compound & symmetry & case & method & remark & A_iso(¹⁷⁷Hf) [MHz] & ¹⁷⁷Hf dipolar HFC A_dip (A∥ = A_iso + 2A_dip) [MHz] \\
\hline
monoclinic HfO2 & #14 & silicon–niobium defect pair (Si_{Hf}–Nb_{Hf}), charge -1, spin 1, about C1 symmetry, nucleus: Hf with 7 O at 2.04 to 2.26 Å, 3.57 Å from the atom with the most spin & r²SCAN on HSE06 geometries & hardly checked against measurements for such a metal; the isotropic part lacks core polarization & 5.62 & -0.19 \\
HfZrO4 & #7 & lanthanum–fluorine defect pair (La_{Zr}–F_{O}), polar orthorhombic phase, Hf and Zr in alternate (001) planes, charge +1, spin 1/2, on the O site with 2 Hf and 1 Zr at a mean 2.11 Å, about C1 symmetry, nucleus: Hf with 7 O at 2.02 to 2.27 Å, 4.02 Å from the atom with the most spin & DD-PBE0 on HSE06 geometries & a lower, rearranged state exists; the isotropic part lacks core polarization & 14.5 & 5.19 \\